Simulation summary

Calculations on Au$_3$CuIn (Pmmn, no. 59) with PET-MAD-S 1.6 (machine-learned potential) (remark: without LO-TO splitting) yield a highest optical phonon frequency at Γ of 190 cm⁻¹.